{"compound": "BaRhSbO6", "space_group": "#149", "method": "r2SCAN", "rms displacement along one axis at 298 K (Ba) [Å]": 0.099, "rms displacement along one axis at 298 K (Rh) [Å]": 0.073, "rms displacement along one axis at 298 K (Sb) [Å]": 0.076, "rms displacement along one axis at 298 K (O) [Å]": 0.099}
{"compound": "Ba2CuWO6", "space_group": "#139", "method": "r2SCAN", "rms displacement along one axis at 298 K (Ba) [Å]": 0.081, "rms displacement along one axis at 298 K (Cu) [Å]": 0.075, "rms displacement along one axis at 298 K (W) [Å]": 0.059, "rms displacement along one axis at 298 K (O) [Å]": 0.089}
{"compound": "epsilon-bismuth oxide", "method": "r2SCAN", "rms displacement along one axis at 298 K (Bi) [Å]": 0.104, "rms displacement along one axis at 298 K (O) [Å]": 0.121}
{"compound": "strontium hydroxychloride", "space_group": "#186", "method": "r2SCAN", "rms displacement along one axis at 298 K (Sr) [Å]": 0.112, "rms displacement along one axis at 298 K (O) [Å]": 0.117, "rms displacement along one axis at 298 K (H) [Å]": 0.193, "rms displacement along one axis at 298 K (Cl) [Å]": 0.130}
{"compound": "GaGeMoO6", "space_group": "P42nm", "method": "r2SCAN+U", "rms displacement along one axis at 298 K (Ga) [Å]": 0.059, "rms displacement along one axis at 298 K (Ge) [Å]": 0.054, "rms displacement along one axis at 298 K (Mo) [Å]": 0.050, "rms displacement along one axis at 298 K (O) [Å]": 0.065}
{"compound": "indium gallium zinc oxide", "space_group": "#160", "method": "r2SCAN", "rms displacement along one axis at 298 K (Zn) [Å]": 0.079, "rms displacement along one axis at 298 K (In) [Å]": 0.069, "rms displacement along one axis at 298 K (Ga) [Å]": 0.064, "rms displacement along one axis at 298 K (O) [Å]": 0.075}
{"compound": "mercury peroxide", "space_group": "#12", "method": "r2SCAN+rVV10", "rms displacement along one axis at 298 K (Hg) [Å]": 0.135, "rms displacement along one axis at 298 K (O) [Å]": 0.153}
{"compound": "Zr4Fe4Si7", "space_group": "#139", "method": "r2SCAN", "rms displacement along one axis at 298 K (Zr) [Å]": 0.058, "rms displacement along one axis at 298 K (Fe) [Å]": 0.058, "rms displacement along one axis at 298 K (Si) [Å]": 0.070}
{"compound": "Sr3Ta6Si4O26", "space_group": "#189", "method": "r2SCAN", "rms displacement along one axis at 298 K (Sr) [Å]": 0.125, "rms displacement along one axis at 298 K (Ta) [Å]": 0.065, "rms displacement along one axis at 298 K (Si) [Å]": 0.065, "rms displacement along one axis at 298 K (O) [Å]": 0.102}
{"compound": "KLi6BiO6", "space_group": "R-3m", "method": "r2SCAN", "rms displacement along one axis at 298 K (K) [Å]": 0.135, "rms displacement along one axis at 298 K (Li) [Å]": 0.100, "rms displacement along one axis at 298 K (Bi) [Å]": 0.063, "rms displacement along one axis at 298 K (O) [Å]": 0.085}
{"compound": "CuC4N2H4Cl2", "space_group": "#12", "method": "r2SCAN+rVV10", "rms displacement along one axis at 298 K (Cu) [Å]": 0.129, "rms displacement along one axis at 298 K (C) [Å]": 0.131, "rms displacement along one axis at 298 K (N) [Å]": 0.124, "rms displacement along one axis at 298 K (H) [Å]": 0.199, "rms displacement along one axis at 298 K (Cl) [Å]": 0.135}
{"compound": "YTe2", "space_group": "P4/nmm", "method": "r2SCAN+rVV10", "rms displacement along one axis at 298 K (Y) [Å]": 0.114, "rms displacement along one axis at 298 K (Te) [Å]": 0.120}
{"compound": "MnPdGe", "space_group": "#189", "method": "r2SCAN", "rms displacement along one axis at 298 K (Mn) [Å]": 0.102, "rms displacement along one axis at 298 K (Pd) [Å]": 0.111, "rms displacement along one axis at 298 K (Ge) [Å]": 0.100}
{"compound": "In4AsP3", "space_group": "#38", "method": "r2SCAN+rVV10", "rms displacement along one axis at 298 K (In) [Å]": 0.104, "rms displacement along one axis at 298 K (As) [Å]": 0.099, "rms displacement along one axis at 298 K (P) [Å]": 0.096}
{"compound": "Y5ScN6", "space_group": "#12", "method": "r2SCAN", "rms displacement along one axis at 298 K (Y) [Å]": 0.058, "rms displacement along one axis at 298 K (Sc) [Å]": 0.075, "rms displacement along one axis at 298 K (N) [Å]": 0.072}
{"compound": "Er2O2(CN2)", "space_group": "#164", "method": "r2SCAN", "rms displacement along one axis at 298 K (Er) [Å]": 0.067, "rms displacement along one axis at 298 K (C) [Å]": 0.082, "rms displacement along one axis at 298 K (O) [Å]": 0.077, "rms displacement along one axis at 298 K (N) [Å]": 0.097}
{"compound": "Rb2KHoF6", "space_group": "#14", "method": "r2SCAN", "rms displacement along one axis at 298 K (Rb) [Å]": 0.167, "rms displacement along one axis at 298 K (K) [Å]": 0.132, "rms displacement along one axis at 298 K (Ho) [Å]": 0.111, "rms displacement along one axis at 298 K (F) [Å]": 0.187}
{"compound": "Ba2Ag(BO3)2", "space_group": "#12", "method": "r2SCAN", "rms displacement along one axis at 298 K (Ag) [Å]": 0.091, "rms displacement along one axis at 298 K (Ba) [Å]": 0.096, "rms displacement along one axis at 298 K (B) [Å]": 0.093, "rms displacement along one axis at 298 K (O) [Å]": 0.111}
{"compound": "BaNb4O6", "space_group": "#123", "method": "r2SCAN", "rms displacement along one axis at 298 K (Ba) [Å]": 0.080, "rms displacement along one axis at 298 K (Nb) [Å]": 0.052, "rms displacement along one axis at 298 K (O) [Å]": 0.071}
{"compound": "CaMg5Bi4", "space_group": "#164", "method": "r2SCAN+rVV10", "rms displacement along one axis at 298 K (Ca) [Å]": 0.123, "rms displacement along one axis at 298 K (Mg) [Å]": 0.136, "rms displacement along one axis at 298 K (Bi) [Å]": 0.116}
{"compound": "Zr2NiP2", "space_group": "P63/mmc", "method": "r2SCAN", "rms displacement along one axis at 298 K (Zr) [Å]": 0.066, "rms displacement along one axis at 298 K (Ni) [Å]": 0.069, "rms displacement along one axis at 298 K (P) [Å]": 0.065}
{"compound": "PbErCuSe3", "space_group": "#62", "method": "r2SCAN", "rms displacement along one axis at 298 K (Pb) [Å]": 0.177, "rms displacement along one axis at 298 K (Er) [Å]": 0.097, "rms displacement along one axis at 298 K (Cu) [Å]": 0.130, "rms displacement along one axis at 298 K (Se) [Å]": 0.100}
{"compound": "SCBO", "space_group": "#121", "method": "r2SCAN", "rms displacement along one axis at 298 K (Sr) [Å]": 0.094, "rms displacement along one axis at 298 K (Cu) [Å]": 0.106, "rms displacement along one axis at 298 K (B) [Å]": 0.095, "rms displacement along one axis at 298 K (O) [Å]": 0.120}
{"compound": "Ba7Ir(BO3)6", "space_group": "#148", "method": "r2SCAN", "rms displacement along one axis at 298 K (Ba) [Å]": 0.099, "rms displacement along one axis at 298 K (Ir) [Å]": 0.069, "rms displacement along one axis at 298 K (B) [Å]": 0.088, "rms displacement along one axis at 298 K (O) [Å]": 0.105}
{"compound": "CH5ClNO3PZn", "space_group": "#14", "method": "r2SCAN+rVV10", "rms displacement along one axis at 298 K (Cl) [Å]": 0.152}
{"compound": "TlLuSe2", "space_group": "#166", "method": "r2SCAN+rVV10", "rms displacement along one axis at 298 K (Tl) [Å]": 0.148, "rms displacement along one axis at 298 K (Lu) [Å]": 0.092, "rms displacement along one axis at 298 K (Se) [Å]": 0.095}
{"compound": "K2ZrGe2O7", "space_group": "#15", "method": "r2SCAN", "rms displacement along one axis at 298 K (K) [Å]": 0.132, "rms displacement along one axis at 298 K (Zr) [Å]": 0.069, "rms displacement along one axis at 298 K (Ge) [Å]": 0.072, "rms displacement along one axis at 298 K (O) [Å]": 0.106}
{"compound": "BaS4O13", "space_group": "#15", "method": "r2SCAN", "rms displacement along one axis at 298 K (Ba) [Å]": 0.122, "rms displacement along one axis at 298 K (S) [Å]": 0.130, "rms displacement along one axis at 298 K (O) [Å]": 0.161}
{"compound": "Ba4OI6", "space_group": "#186", "method": "r2SCAN+rVV10", "rms displacement along one axis at 298 K (Ba) [Å]": 0.129, "rms displacement along one axis at 298 K (O) [Å]": 0.120, "rms displacement along one axis at 298 K (I) [Å]": 0.145}
{"compound": "SrCo2F6", "space_group": "P-31m", "method": "r2SCAN+U", "rms displacement along one axis at 298 K (Sr) [Å]": 0.097, "rms displacement along one axis at 298 K (Co) [Å]": 0.097, "rms displacement along one axis at 298 K (F) [Å]": 0.130}
{"compound": "Ca2CoSbO6", "space_group": "#14", "method": "r2SCAN+U", "rms displacement along one axis at 298 K (Ca) [Å]": 0.081, "rms displacement along one axis at 298 K (Co) [Å]": 0.063, "rms displacement along one axis at 298 K (Sb) [Å]": 0.054, "rms displacement along one axis at 298 K (O) [Å]": 0.080}
{"compound": "PbCrO(BO3)", "space_group": "#62", "method": "r2SCAN+U", "rms displacement along one axis at 298 K (Pb) [Å]": 0.084, "rms displacement along one axis at 298 K (Cr) [Å]": 0.064, "rms displacement along one axis at 298 K (B) [Å]": 0.074, "rms displacement along one axis at 298 K (O) [Å]": 0.084}